Computed values

Within HSE, H substituting for O in infinite-layer SrCuO2 (1 out of 16) is found to have a near-Fermi-level density of states (DOS, window half-width ≈ 0.4 eV) of 0.132 states/eV per atom.
Pd substituting for Rh (site 2 of 3) in La2Rh4AgAs3 (C222, No. 21) (1 out of 12) was studied in PET-OMat-S (machine-learned potential), where its substitution energy E_sub equals 0.22 eV.
Within r²SCAN, the neutral O vacancy (next to 1 Al and 2 V) in AlVO4 (P2/c, No. 13) (24-atom supercell, referenced to the pure elements) is found to have a defect formation energy of 3.78 eV.
Ni substituting for Al in PtPd2Al (Fmmm) (1 in 8) was studied in PET-OMat-S (machine-learned potential), where its substitution energy E_sub equals 3.01 eV.